According to HSE06, the Al$_{\mathrm{Ga}}$ defect (6-fold site) in monoclinic Y$_3$Cu$_2$Ga$_9$ [C2/m, monoclinic] (1 out of 18) (remark: doubtful: the cells may differ in a second way, such as a distortion that only some of them made, so their differences needn't come from the stated change) has a substitution energy of 0.0 eV.
At the LDA level, a free-standing 2D crystal of ZrTi$_3$Se$_8$ shows an electron affinity of 5.5 eV.
According to HSE06, the Y$_{\mathrm{Hf}}$ defect in cubic Hf$_3$Zn$_3$N [Fd$\bar{3}$m, cubic] (1 out of 12) has a substitution energy of 0.3 eV.
According to optB86b-vdW, CsRbV2N4 [F-43m] (remark: doubtful) has a hole mass (harmonic mean over directions) of 0.257 m_e.
According to HSE06, the neutral Cd$_{\mathrm{i}}$ defect in orthorhombic K$_2$CdSn [Cmcm, orthorhombic] (32 atoms/cell) has a calculated widest gap near the Fermi level of 0.249 eV and a calculated gap between filled and empty levels of 0.249 eV.
At the LDA level, trigonal RbCoBiCl$_6$(11$\bar{2}$0) [P312, trigonal] (6.7 Å thick layer) (remark: doubtful: it includes the strain energy of another functional's geometry) shows a surface energy of 0.2 J/m2.
At the r²SCAN+rVV10 level, a free-standing 2D crystal of monoclinic SnGeSe$_2$ [P2$_1$/m, monoclinic] (1-layer) shows a calculated band gap of 1.4 eV.
According to HSE06, triclinic Pb$_7$S$_5$Se$_2$ [P$\bar{1}$, triclinic] has a volume of 27 Å³/atom.
According to HSE06, In substituting for Cu in delafossite YCuO2 [R-3m] (1 in 13) has a substitution energy of 1.0 eV.
At the HISS level, O substituting for P (site 2 of 6) in GaB5P6 [P3m1] (5.56% O) shows a density of states within about 0.4 eV of the Fermi level of 0.026 states/eV per atom.
According to PBEsol, the Sn$_{\mathrm{Zr}}$ defect in monoclinic SrZrGeO$_5$ [C2/c, monoclinic] (1 out of 4) has a substitution energy of 5.2 eV.
At the PBEsol level, scheelite-type LiBiF$_4$(001) (8.4 Å thick layer) shows an ionization energy of 7.8 eV.
At the PET-MAD-S 1.6 (machine-learned potential) level, orthorhombic CsRbPdS$_2$ [Imm2, orthorhombic] shows a volume of 28 Å³/atom.
At the LDA level, the Ir$_{\mathrm{Pb}}$ defect in α-lead(II) oxide [P4/nmm, tetragonal] (1 out of 16) (remark: doubtful: differences from other cells or methods may come from unequal k-meshes, smearings or other settings) shows a largest spin moment on one atom of 0.703 μB.
According to r2SCAN, the Pb$_{\mathrm{Si}}$ defect in trigonal tantalum disilicide [P3$_2$12, trigonal] (1 out of 18) has a lattice constant a of 4.831 Å, a lattice constant c of 6.621 Å, a mean distance from the doped site to its 14 nearest neighbours of 2.941 Å and a change in volume per atom of 3.275 %.
According to r²SCAN+SOC, tetragonal Ta$_2$MoSi$_2$ [P4/mbm, tetragonal] has a volume of 15 Å³/atom.